DFT results

At the HSE06 ΔSCF on r²SCAN+rVV10 geometries level, an N atom (in FN; bonded to F, and to 2 Si of the surface) of reacted NF3 (split into FN (on Si) and 2 × F (on Si)) on H-terminated Si(100)-(2×1) (one H per dimer atom) (coverage 0.85 × 10¹⁴ cm⁻²) (remark: not checked against measurements; other products may be lower; less sure, as electrons probably drifted into a level that the hole pulls down) shows a ΔBE(N 1s) vs. gas-phase NF3 (reference N bonded to 3 F) of -10.48 eV.
According to PBEsol ΔSCF on r²SCAN+rVV10 geometries, an N atom (bonded to 2 H and C, and to Ga of the surface; donating an H bond to O) of intact adsorbed aniline on amorphous InGaZnO4 with a surface OH density of 6.9 nm⁻² (coverage 0.86 × 10¹⁴ cm⁻²) (remark: not checked against measurements; one small patch, and a learned potential made the glass; the surface is metastable, as it has a lower form) has a N 1s core-electron binding energy shift ΔCEBE relative to N with 2 H and C as bonded neighbours in aniline vapour of -0.35 eV.
According to HSE06 ΔSCF on r²SCAN+rVV10 geometries, an N atom (in C12H34HfN4; bonded to H, 2 C and Hf; donating an H bond to O; N-C 1.48 Å, N-Hf 2.30 Å) of reacted Hf(NEtMe)4 (turned into C12H34HfN4 (with H2 from the slab, on O)) on α-cristobalite SiO2(101) with 4.9 single silanols per nm² (coverage 0.61 per nm²) (remark: not checked against measurements; other products may be lower) has a N 1s core-electron binding energy (CEBE) relative to that of N with 2 C and one Hf as bonded neighbors in the free TEMAH molecule of 2.40 eV.
According to HSE06 ΔSCF, an N atom (bonded to 1 H at 1.03 Å, 2 Si at 1.83 to 1.88 Å and 1 Ga at 1.99 Å; 3.0 Å from the defect's centre; 1.0 Å into the amorphous Si3N4 from the interface at the Ga face (0001) of GaN) at an N vacancy (charge -1; 3.7 Å into the amorphous Si3N4 from the interface at the Ga face (0001) of GaN) in a stack of slab of GaN with Si3N4-covered polar faces (remark: atoms' shifts narrowly missed their lab check; one small model of the interface; includes a wider rearrangement of the stack; atoms move off their sites; includes this model's interface dipole) has a N 1s binding energy shift referenced to the average in the interior of defect-free GaN of 0.94 eV.